amorphous InGaZnO_x (In/Ga/Zn molar ratio 1/1/2), O atom (bonded to 3 In and 1 Zn; 2.56 Å from the defect) at an O vacancy holding one H (charge -1; as H on metal; the missing O was bonded to 1 In, 1 Ga and 2 Zn; nearest metals In at 1.6 Å, Ga at 1.6 Å, Zn at 2.5 Å, Ga at 2.9 Å and Zn at 2.9 Å); LAK on r2SCAN geometries (remark: such values missed their lab check; a learned potential made the glass; metals trap two of the electrons, and in HSE06 such forms are almost never as stable as charge +1; the sign means little, as η is near 1); quadrupole coupling C_Q of ¹⁷O: 1.84 MHz